Simulation summary

DFT-r2SCAN run on rhombohedral Mg3Zn2S3Se2 (space group R3m) finished: formation energy = -1.33 eV/atom
DFT-HSE06 run on PdNiSn4 (space group R-3m) finished: formation energy = -0.31 eV/atom
DFT-HSE06 run on hexagonal BaPtSn (space group P-6m2) finished: formation energy = -0.82 eV/atom
DFT (LDA) run on cubic ScRuRhGa (space group F-43m) finished: formation energy = -0.73 eV/atom
r2SCAN+D3(BJ) run on cubic Cs2NaInH6 (space group Fm-3m) finished: formation energy = -0.24 eV/atom
DFT-HSE06 run on hexagonal LaIrP (space group P6_3/mmc) (remark: doubtful: it includes the strain energy of another functional's geometry) finished: formation energy = -1.29 eV/atom
BEEF-vdW run on orthorhombic Mn2InP2 (space group Cmmm) (remark: not the ground state; doubtful) finished: formation energy = -0.06 eV/atom
WC run on cubic ordered Zn0.75Hg0.25S (space group P-43m) finished: formation energy = -0.66 eV/atom
DFT-PBEsol run on rhombohedral VCl3 (space group R-3c) finished: formation energy = -1.25 eV/atom; vs measured: VCl3 (R-3): formation enthalpy -580.7 kJ/mol (298 K)
DFT-r2SCAN run on RbTaF3 (space group Pm-3m) (remark: doubtful: the cells may be in different spin or electronic states, so their differences needn't come from the stated change) finished: formation energy = -2.01 eV/atom
DFT-HSE06 run on Cs2B2ZrO6 (space group R-3m) finished: formation energy = -2.71 eV/atom
RPA@r2SCAN run on rhombohedral AlZrCN (space group R3m) finished: formation energy = -0.91 eV/atom
RPA@r2SCAN run on YCoC2 (space group Amm2) finished: formation energy = -0.39 eV/atom
PET-MAD-S 1.6 (machine-learned potential) run on trigonal Cd6SSe4Te (space group P3m1) finished: formation energy = -0.73 eV/atom
DFT-PBEsol run on hexagonal AgTi5 (space group P-6m2) finished: formation energy = 0.03 eV/atom
MACE-MPA-0+D3(BJ) (machine-learned potential) run on tetragonal Cu2ZnI4 (space group I-42m) finished: formation energy = -0.56 eV/atom
PBEsol+D3 run on Cu2CdGeS2Se2 (space group Fmm2) (remark: doubtful: it includes the strain energy of another functional's geometry) finished: formation energy = -0.40 eV/atom
MACE-MPA-0 (machine-learned potential) run on tetragonal Ti3WPt2 (space group P4/mmm) finished: formation energy = -0.65 eV/atom
DFT-HSE06 run on monoclinic Sr2CAs2ClBr (space group Cm) finished: formation energy = -1.04 eV/atom
DFT-HSE06 run on cubic ZnPtAs (space group F-43m) finished: formation energy = -0.45 eV/atom
optB88-vdW run on HfTiGaC (space group P-3m1) (remark: doubtful: it includes the strain energy of another functional's geometry) finished: formation energy = -0.83 eV/atom
r2SCAN+rVV10 run on rhombohedral MgScAlO4 (space group R3m) finished: formation energy = -3.48 eV/atom
vdW-DF2 run on orthorhombic Ba2Pd2SiGe5 (space group Amm2) finished: formation energy = -0.47 eV/atom
mBEEF run on tetragonal MgYScAu2 (space group I-4m2) (remark: doubtful: it includes the strain energy of another functional's geometry) finished: formation energy = -0.78 eV/atom
RPA@r2SCAN run on cubic Zn2Sn (space group Fm-3m) finished: formation energy = 0.10 eV/atom
DFT-HSE06 run on orthorhombic Cs2NaLiZn2Se4 (space group C222) finished: formation energy = -1.14 eV/atom
DFT-PBEsol run on Mg2Ag2Ga2SeS5 (space group P1) finished: formation energy = -0.79 eV/atom
vdW-DF-cx run on hexagonal LaPdSi (space group P-6m2) (remark: doubtful: it relaxed to a cell whose proportions differ from the given one's by over 8%) finished: formation energy = -0.89 eV/atom
DFT-PBEsol run on α-Ta2C (space group P-3m1) finished: formation energy = -0.67 eV/atom; vs measured: formation enthalpy -47.2 kcal/mol (298 K)
DFT-HSE06 run on orthorhombic Mo2VSi6 (space group C222) (remark: doubtful: it includes the strain energy of another functional's geometry) finished: formation energy = -0.52 eV/atom
optB88-vdW run on SrYAl4 (space group I-4m2) finished: formation energy = -0.40 eV/atom
DFT-PBEsol run on MgPb2SnTe4 (space group P2/m) finished: formation energy = -0.45 eV/atom